DFT results

Compound  Space group  Theory  Magnetic moment per atom [μB per atom]
Na<sub>2</sub>MgSi<sub>3</sub>O<sub>8</sub>  P2<sub>1</sub>  DFT-HSE06  0.0
Y<sub>4</sub>BiTe<sub>7</sub>  P-4m2  r2SCAN+rVV10  0.0